First-principles data

With r2SCAN+U, we obtain for TlFeO₃ (space group Pnma, orthorhombic) an average QTAIM atomic volume of Tl of 14.9 Å³, an average QTAIM atomic volume of Fe of 7.5 Å³ and an average QTAIM atomic volume of O of 11.6 Å³.